formula  system  theory  cell spin magnetic moment [μ_B]  maximum local spin moment [μ_B]
ZrV2O6H2  neutral V vacancy in a sheet, 33-atom cell  GGA-PBE  1  0.483
CuPt-ordered AlAs2Ga  neutral Ga on the As site (next to 1 Al and 3 Ga), calculated in a cell of 64 atoms  r²SCAN  2  0.186